First-principles data

| formula | symmetry | functional | calculated electronic band gap [eV] |
|---|---|---|---|
| Fe3Nb3C | Fd-3m, #227 | r2SCAN | 0.00 |
| ScCu2NaF8 | P4/mcc, #124 | r2SCAN+U | 3.65 |